Computed values

## SrIn$_2$S$_4$ (strontium indium sulfide) (Fddd), H interstitial defect ($\mathrm{H_{i}}$)
DD-RSH-CAM results
(1+/1−) level relative to the valence band maximum: 2.74 eV
(1+/1−) level's depth below the conduction band minimum: 1.09 eV